Compound	Space group	Theory	Result
Ag₂MnAsSe₄	I4̄, tetragonal	r2SCAN+rVV10	As 4p orbital occupancy per atom 2.7; Se 4p orbital occupancy per atom 4.7; DOS-weighted average of E − EF over occupied Se 4p states -3.26 eV
Ge₅Se₄S	C2/m, monoclinic	r²SCAN	Ge 4s orbital occupancy per atom 1.9; DOS-weighted average of E − EF over occupied Ge 4s states -7.77 eV; Ge 4p orbital occupancy per atom 1.9; Se 4p orbital occupancy per atom 4.3; DOS-weighted average of E − EF over occupied Se 4p states -4.00 eV; S 3p orbital occupancy per atom 4.5
Sr₂Pd₃As₅	Ibam, orthorhombic	r²SCAN	Pd 4d orbital occupancy per atom 9.3; DOS-weighted average of E − EF over occupied Pd 4d states -3.45 eV; As 4s orbital occupancy per atom 1.7; DOS-weighted average of E − EF over occupied As 4s states -11.15 eV; As 4p orbital occupancy per atom 3.7; DOS-weighted average of E − EF over occupied As 4p states -3.67 eV
Ce6Pd12In5	P63/mcm	r²SCAN	In 5s orbital occupancy per atom 1.2; DOS-weighted average of E − EF over occupied In 5s states -5.85 eV; In 5p orbital occupancy per atom 2.1; DOS-weighted average of E − EF over occupied In 5p states -2.49 eV
TiTaSbO₆	P3̄1c, trigonal	r²SCAN	Ti 3d orbital occupancy per atom 1.9; DOS-weighted average of E − E_VBM over occupied Ti 3d states -5.17 eV; Ta 5d orbital occupancy per atom 2.3; DOS-weighted average of E − E_VBM over occupied Ta 5d states -5.75 eV; Sb 5s orbital occupancy per atom 1.8; DOS-weighted average of E − E_VBM over occupied Sb 5s states -7.16 eV
YCrWO₆	P3̄1c, trigonal	r2SCAN+U	O 2p orbital occupancy per atom 4.9; DOS-weighted average of E − E_VBM over occupied O 2p states -3.36 eV
LiCeYS₄	Imma, orthorhombic	r2SCAN+rVV10	Ce 5d orbital occupancy per atom 2.1; Ce 4f orbital occupancy per atom 1.0; DOS-weighted average of E − E_VBM over occupied Ce 4f states -0.58 eV; Y 4d orbital occupancy per atom 1.7; S 3p orbital occupancy per atom 4.7; DOS-weighted average of E − E_VBM over occupied S 3p states -1.28 eV
Y₃PtIn₃Si₂	P6̄2m, hexagonal	r²SCAN	Y 4d orbital occupancy per atom 2.2; DOS-weighted average of E − EF over occupied Y 4d states -2.76 eV; Pt 5d orbital occupancy per atom 9.0; DOS-weighted average of E − EF over occupied Pt 5d states -4.07 eV; In 5s orbital occupancy per atom 1.0; DOS-weighted average of E − EF over occupied In 5s states -6.87 eV
BaSrNiF₆	P3̄1c, trigonal	r2SCAN+U	Ba 5p orbital occupancy per atom 5.9; DOS-weighted average of E − E_VBM over occupied Ba 5p states -9.69 eV; Ni 3d orbital occupancy per atom 8.1; DOS-weighted average of E − E_VBM over occupied Ni 3d states -1.34 eV; F 2p orbital occupancy per atom 5.8; DOS-weighted average of E − E_VBM over occupied F 2p states -2.30 eV
Tl₂PdI₂Cl₂	Pmm2, orthorhombic	r2SCAN+rVV10	Tl 6s orbital occupancy per atom 2.0; DOS-weighted average of E − E_VBM over occupied Tl 6s states -3.91 eV; Tl 6p orbital occupancy per atom 0.8; Pd 4d orbital occupancy per atom 9.0; DOS-weighted average of E − E_VBM over occupied Pd 4d states -2.00 eV; I 5p orbital occupancy per atom 5.1
Na₂Pd(OH)₆	P3̄, trigonal	r2SCAN+rVV10	Pd 4d orbital occupancy per atom 7.9; DOS-weighted average of E − E_VBM over occupied Pd 4d states -3.26 eV; O 2p orbital occupancy per atom 5.0; DOS-weighted average of E − E_VBM over occupied O 2p states -2.97 eV; H 1s orbital occupancy per atom 0.3; DOS-weighted average of E − E_VBM over occupied H 1s states -5.62 eV
NASICON-type Na₄Zr₂Ge₃O₁₂	-	r²SCAN	Zr 4d orbital occupancy per atom 1.8; DOS-weighted average of E − E_VBM over occupied Zr 4d states -2.95 eV; Ge 4s orbital occupancy per atom 0.5; DOS-weighted average of E − E_VBM over occupied Ge 4s states -6.56 eV; Ge 4p orbital occupancy per atom 1.0; DOS-weighted average of E − E_VBM over occupied Ge 4p states -3.60 eV
La4GeP2	Cmcm	r2SCAN+rVV10	La 5d orbital occupancy per atom 2.0; La 4f orbital occupancy per atom 0.1; DOS-weighted average of E − EF over occupied La 4f states -1.80 eV; Ge 4s orbital occupancy per atom 1.4; DOS-weighted average of E − EF over occupied Ge 4s states -7.58 eV; Ge 4p orbital occupancy per atom 3.1
KBN2H6	P21	r2SCAN+rVV10	K 3p orbital occupancy per atom 6.0; DOS-weighted average of E − E_VBM over occupied K 3p states -12.64 eV; B 2p orbital occupancy per atom 2.4; DOS-weighted average of E − E_VBM over occupied B 2p states -2.90 eV; N 2p orbital occupancy per atom 3.8; DOS-weighted average of E − E_VBM over occupied N 2p states -4.35 eV
C₁₅H₁₀BrFO₃S	P1̄, triclinic	r2SCAN+rVV10	C 2p orbital occupancy per atom 2.7; DOS-weighted average of E − E_VBM over occupied C 2p states -4.93 eV; H 1s orbital occupancy per atom 0.7; DOS-weighted average of E − E_VBM over occupied H 1s states -5.75 eV; O 2p orbital occupancy per atom 4.6; DOS-weighted average of E − E_VBM over occupied O 2p states -4.12 eV
C₁₆H₂₄N₆O₂₂	P1̄, triclinic	r2SCAN+rVV10	C 2p orbital occupancy per atom 2.0; DOS-weighted average of E − E_VBM over occupied C 2p states -5.60 eV; H 1s orbital occupancy per atom 0.4; DOS-weighted average of E − E_VBM over occupied H 1s states -7.29 eV; O 2p orbital occupancy per atom 4.7; DOS-weighted average of E − E_VBM over occupied O 2p states -3.50 eV
Mg₂AgZn₁₆	R3m, rhombohedral	r²SCAN	Ag 4d orbital occupancy per atom 9.9; DOS-weighted average of E − EF over occupied Ag 4d states -5.51 eV; Zn 3d orbital occupancy per atom 10; DOS-weighted average of E − EF over occupied Zn 3d states -8.05 eV
Nb12WAl3	Pmmm	r²SCAN	Nb 4d orbital occupancy per atom 4.3; DOS-weighted average of E − EF over occupied Nb 4d states -1.85 eV; W 5d orbital occupancy per atom 4.9; DOS-weighted average of E − EF over occupied W 5d states -2.01 eV; Al 3p orbital occupancy per atom 2.3; DOS-weighted average of E − EF over occupied Al 3p states -2.42 eV
C₁₅H₉Br₃N₂O₂	P1, triclinic	r2SCAN+rVV10	C 2p orbital occupancy per atom 2.6; DOS-weighted average of E − E_VBM over occupied C 2p states -5.20 eV; H 1s orbital occupancy per atom 0.6; DOS-weighted average of E − E_VBM over occupied H 1s states -5.79 eV; O 2p orbital occupancy per atom 4.7; DOS-weighted average of E − E_VBM over occupied O 2p states -3.71 eV
Sr₄In₅Sn₆	Cmc2₁, orthorhombic	r²SCAN	Sn 5p orbital occupancy per atom 3.2; DOS-weighted average of E − EF over occupied Sn 5p states -2.27 eV
BaScMg₄	F4̄3m, cubic	r²SCAN	Ba 5p orbital occupancy per atom 6.0; DOS-weighted average of E − EF over occupied Ba 5p states -13.70 eV; Sc 3d orbital occupancy per atom 1.9; DOS-weighted average of E − EF over occupied Sc 3d states -0.67 eV
Y₂CuZn₇	P4̄m2, tetragonal	r²SCAN	Y 4d orbital occupancy per atom 2.6; DOS-weighted average of E − EF over occupied Y 4d states -1.95 eV; Cu 3d orbital occupancy per atom 9.8; DOS-weighted average of E − EF over occupied Cu 3d states -3.00 eV; Zn 3d orbital occupancy per atom 10; DOS-weighted average of E − EF over occupied Zn 3d states -7.42 eV
Y6IrS5	C2/m	r²SCAN	Y 4d orbital occupancy per atom 2.1; Ir 5d orbital occupancy per atom 8.1; DOS-weighted average of E − EF over occupied Ir 5d states -2.69 eV; S 3p orbital occupancy per atom 4.7; DOS-weighted average of E − EF over occupied S 3p states -5.01 eV
MoHC₂O₃Cl₆	P1̄, triclinic	r2SCAN+U+rVV10	O 2p orbital occupancy per atom 4.4; DOS-weighted average of E − E_VBM over occupied O 2p states -4.14 eV; Cl 3p orbital occupancy per atom 5.2; DOS-weighted average of E − E_VBM over occupied Cl 3p states -2.11 eV
CdAs₂	P4₁2₁2, tetragonal	r2SCAN+rVV10	Cd 4d orbital occupancy per atom 10; DOS-weighted average of E − E_VBM over occupied Cd 4d states -8.36 eV; As 4s orbital occupancy per atom 1.7; DOS-weighted average of E − E_VBM over occupied As 4s states -10.69 eV; As 4p orbital occupancy per atom 3.7; DOS-weighted average of E − E_VBM over occupied As 4p states -2.76 eV
CaBi₂O₄	Fdd2, orthorhombic	r²SCAN	Bi 6s orbital occupancy per atom 1.7; DOS-weighted average of E − E_VBM over occupied Bi 6s states -9.18 eV; Bi 6p orbital occupancy per atom 1.4; DOS-weighted average of E − E_VBM over occupied Bi 6p states -4.46 eV; O 2p orbital occupancy per atom 5.1; DOS-weighted average of E − E_VBM over occupied O 2p states -3.27 eV
Mo₃SeCl₇	Cm, monoclinic	r2SCAN+U+rVV10	Mo 4d orbital occupancy per atom 4.7; DOS-weighted average of E − E_VBM over occupied Mo 4d states -2.54 eV; Se 4p orbital occupancy per atom 4.2; DOS-weighted average of E − E_VBM over occupied Se 4p states -2.18 eV; Cl 3p orbital occupancy per atom 5.4; DOS-weighted average of E − E_VBM over occupied Cl 3p states -3.16 eV
C₁₆H₂₀Br₄CdN₆O₈	P1̄, triclinic	r2SCAN+rVV10	Cd 4d orbital occupancy per atom 10; DOS-weighted average of E − E_VBM over occupied Cd 4d states -6.12 eV; C 2p orbital occupancy per atom 2.6; DOS-weighted average of E − E_VBM over occupied C 2p states -5.12 eV; O 2p orbital occupancy per atom 4.9; DOS-weighted average of E − E_VBM over occupied O 2p states -3.46 eV
YMnW₂O₈	P1̄, triclinic	r2SCAN+U	O 2p orbital occupancy per atom 4.9; DOS-weighted average of E − E_VBM over occupied O 2p states -5.08 eV
V₂TeSe₃	Pm, monoclinic	r2SCAN+rVV10	V 3d orbital occupancy per atom 3.8; DOS-weighted average of E − EF over occupied V 3d states -2.15 eV; Te 5s orbital occupancy per atom 1.9; DOS-weighted average of E − EF over occupied Te 5s states -11.09 eV; Te 5p orbital occupancy per atom 4.2; DOS-weighted average of E − EF over occupied Te 5p states -2.67 eV
CaFe2F10	Pc	r2SCAN+U	Fe 3d orbital occupancy per atom 5.4; DOS-weighted average of E − E_VBM over occupied Fe 3d states -5.48 eV; F 2p orbital occupancy per atom 5.6; DOS-weighted average of E − E_VBM over occupied F 2p states -2.37 eV
Rb₂LaBiTe₄	P2/m, monoclinic	r2SCAN+rVV10	Rb 4p orbital occupancy per atom 6.0; DOS-weighted average of E − E_VBM over occupied Rb 4p states -10.78 eV; La 5d orbital occupancy per atom 1.8; La 4f orbital occupancy per atom 0.2; DOS-weighted average of E − E_VBM over occupied La 4f states -0.55 eV; Bi 6s orbital occupancy per atom 2.0